Formula & Space group & Case & Theory & Remark & Result \\
\hline
SiC & F-43m & F_C at the Si-core Lomer edge dislocation, Burgers vector 1/2⟨110⟩, line along ⟨110⟩, glide plane (001), core structure: 5/7 ring, one defect per 12.3 Å of line & r2SCAN & this method missed its lab check in Si; an electronic state is unsure; the crystal between the cell's cores is strongly sheared & binding energy to the dislocation (positive = attractive) for a mid-gap Fermi level, charge state +1 at the core and +2 in the bulk 3.29 eV; defect–dislocation binding energy for q = +3, positive for attraction 2.72 eV; defect–dislocation binding energy for q = +2, positive for attraction 2.82 eV; defect–dislocation binding energy for q = +1, positive for attraction 3.30 eV \\
rearranged form of amorphous HfO2 with F, then modified (added HF: 6.7 per nm²) & - & recoil ejection of HfF5 from the surface, outward-normal kick to the whole HfF$_{5}$ group incl. shared ligands, 2 Hf-F and 3 F-Hf bonds to the surface, Hf 1.62 Å below the highest atom, 1.19 nm² cell, 0 K & r2SCAN & a learned potential made the glass & mean Bader charge ⟨q_Hf⟩ of its bonding partners before the recoil 2.69 e \\
amorphous gallium-zinc oxide (1:5 Ga:Zn) & - & Zn atom (bonded to 4 O at 1.84 to 2.46 Å), no defects, quench #4 & r2SCAN & such values missed their lab check; a learned potential made the glass & ⁶⁷Zn quadrupole coupling C_Q (eQV_zz/h) 47.1 MHz; EFG asymmetry parameter η 0.47 \\
gas-phase reaction Rh(OAc)3 + H2 → RhH(OAc)2 + AcOH & - & - & transition-state theory on ωB97M(2)//PBE0-D3(BJ) & not checked against measurements; oxidative addition wasn't searched & log10(k$_{obs}$/s⁻¹) under pseudo-first-order conditions, 100 Pa co-reactant, 200 °C -3.1; log10(k$_{obs}$/s⁻¹) under pseudo-first-order conditions, 100 Pa co-reactant, 300 °C -1.5; log10(k$_{obs}$/s⁻¹) under pseudo-first-order conditions, 100 Pa co-reactant, 400 °C -0.5 \\
MgZnSe$_{2}$ & P-4m2 & N in an interstitial position (N$_{i}$), ordered alloy & HSE06 & a lower state may be missing; the host's gap may be too narrow; this method missed its lab check & (+1/0) thermodynamic transition level above the valence band edge 1.02 eV; donor ionization energy (+1/0) 1.93 eV; acceptor ionization energy (0/−1) 1.53 eV; (0/−1) thermodynamic transition level below the conduction band edge 1.41 eV \\
Ru monomer on Cu(111) with a quarter of the first-layer atoms replaced by Cr & - & - & transition-state theory on PBEsol & not checked against measurements; the search for paths was incomplete; a lower route may have been missed; the program warned about an electronic state; functionals disagree on its spin; the added element's arrangement is assumed & site-to-site jump frequency per path along the easiest direction at 25 °C 7.4e-05 s⁻¹; site-to-site jump frequency per path along the easiest direction at 100 °C 0.14 s⁻¹; site-to-site jump frequency per path along the easiest direction at 250 °C 800 s⁻¹; site-to-site jump frequency per path along the easiest direction at 400 °C 96000 s⁻¹ \\
bare (111)-oriented Rh & - & band of the symmetric N-H stretch of NH2 bonded to two Rh (2 modes per cell) at the reacting site after the step N2H4 → NH2* + NH2* (N2H4 dissociates at its N-N bond), simulation cell of 1.0 nm² & PBEsol & not checked against measurements; the product may have lower forms & infrared intensity per cell for polarization perpendicular to the surface 3.5 km/mol \\
zinc adatom on osmium (0001) & - & - & transition-state theory on PBEsol with r2SCAN+rVV10's prefactor & the same calculation in r2SCAN+rVV10 missed its lab check on barriers & site-to-site jump frequency per path along the easiest direction at 25 °C 1.3e+10 s⁻¹; site-to-site jump frequency per path along the easiest direction at 100 °C 3.5e+10 s⁻¹ \\
monolayer SnS2 on a polar monolayer of CuGaP2Se6 & - & √3×√3 on 1×1 cells, rotated by 30°, the polar layer strained to fit, as the polar layer's dipole switches from away from SnS2 to toward it & HSE06-D3(BJ) on r2SCAN+rVV10 geometries & not checked against measurements & variation of the out-of-plane electrostatic potential step Δφ (upper vacuum minus lower vacuum) 0.655 V \\
Ag & Fm-3m & chlorine interstitial at an edge dislocation with Burgers vector b = 1/2⟨110⟩, 1/2⟨110⟩(111) slip system, dislocation line along ⟨112⟩, one defect every 9.9 Å along the dislocation & PBEsol & - & shortest interatomic distance to Cl in the bulk crystal 2.44 angstrom; Löwdin charge of Cl in the bulk -0.40 e \\
polar orthorhombic ZrO$_{2}$ doped with 3.12% Mg (cation-site basis) with both compensating (1.56%) and uncompensated (1.56%) vacancies on the O sites & - & stress-free, single Zr$_{31}$MgO$_{62}$ special quasirandom structure, collective polarization reversal through the Pbcm intermediate with oxygen crossing the cation planes & LDA & not checked against measurements & barrier height for polarization switching 119.7 meV per formula unit; ΔE(reversed − initial), same dopant site occupancy 9.0 meV per formula unit; spontaneous polarization P$_{s}$ (half the switched charge along c) 65.3 μC cm⁻² \\
Si(001) 2x1 (rest of the surface covered with H) & - & reaction SnH3* + H* → SnH2* + H2(g) (elimination from an adsorbed fragment; the group's H leaves with the other site's H) at the two atoms of one dimer (Si-SnH3 and Si-H), simulation cell of area 2.36 nm² & transition-state theory on HSE06-D3(BJ)//r2SCAN+rVV10 & not checked against measurements & log10 of the barrier-crossing rate constant (k in s⁻¹) at 400 °C -1.2; log10 of the barrier-crossing rate constant (k in s⁻¹) at 600 °C 2.4; log10 of the barrier-crossing rate constant (k in s⁻¹) at 800 °C 4.6; log10 of the barrier-crossing rate constant (k in s⁻¹) at 1000 °C 6.2 \\
aqueous-phase attack of the H$_{2}$PO$_{4}$⁻ ion that cleaves the Si–N bond of Si(OH)F$_{2}$-NHSiH$_{3}$ (a cluster representing silicon nitride) & - & with 3 extra explicit water molecules and 1 M etchant, via an associative route & ωB97M-V/SMD//B3LYP-D4 & this method missed its lab check & electronic energy ΔE of the product complex referenced to the free reactants -98.2 kJ mol⁻¹ \\
Nb & Im-3m & Au migration by the vacancy mechanism, path: the lowest for long-range travel, on Nb's site, paired with a vacancy of Nb & RPBE & an unconfirmed saddle; the same calculation in PBEsol missed its lab check & activation volume for migration (positive when the barrier increases with pressure) 1.2 Å3; strain derivative of the migration barrier for biaxial strain in the (110) plane (tensile positive), minimum over orientations -66 meV/%; dE_m/dε for in-plane biaxial strain, (110) plane (ε > 0 in tension, max. over orientations) 53 meV/%; strain coefficient of the migration energy under uniaxial tension along [100] -4 meV/% \\
(10-10) surface of ruthenium, initially bare, with 6.5 oxygen atoms added per square nanometer & - & recoil ejection of O from the surface, O recoil perpendicular to and away from the surface, outermost site, 3 O–Ru surface bonds, cell area 0.92 nm², 0 K & PBEsol on r2SCAN geometries & the same calculation in r2SCAN missed its lab check on differences between elements' cohesive energies & E$_{removal}$ (neutral O to infinite separation, unrelaxed) 6.26 eV \\
an O vacancy with added N near the interface of amorphous HfO2 on amorphous SiO2 & - & 5.5 Å into the amorphous HfO2 from interface 1 & r2SCAN & one site in one model; not checked against measurements & E$_{b}$(N) at constant q = +1 (vs. free N atom, E$_{b}$ > 0 means bound) 3.48 eV; E$_{b}$(N) at constant q = 0 (vs. free N atom, E$_{b}$ > 0 means bound) 6.05 eV; binding energy of N relative to a free N atom (positive if bound), Fermi level at the CBM of amorphous HfO$_{2}$ 8.88 eV \\